Formula, Space group, Case, Functional, Result, expt.
Ge9Sn2Si, Cm, "ε_[001] = -0.75%, uniaxial", GFN1-xTB (tight binding), "energy relative to the unstrained cell 0.415 meV/atom; uniaxial stress, positive in tension -0.623 GPa", -
OsMg2H6, Fm-3m, +3% (111) biaxial strain, DFT-PBEsol, lattice constant a 6.711 Å; density 5.389 g/cm³; mean distance to the nearest neighbour 1.840 Å; shortest distance from Mg to its first shell of neighbours 2.332 Å; longest distance from Mg to its first shell of neighbours 2.409 Å; strain normal to the (111) plane -1.617 %, "unstrained OsMg2H6 (K2PtCl6 type, Fm-3m): a = 6.683 Å (powder, X-ray and neutron diffraction)"